{"compound": "HfCl4 adsorbed on bare Si(100), with buckled dimers (p(2×2))", "system": "coverage 0.85 per nm², reacted: split into HfCl2 (on Si) and 2 × Cl (on Si), 2 Hf-Cl bonds opened", "method": "RPBE-D3//r²SCAN+rVV10", "remark": "the same calculation in r2SCAN+rVV10 missed its lab check; other products may be lower", "reactive chemisorption energy, gas-phase reference (negative = exothermic) [eV]": -2.01}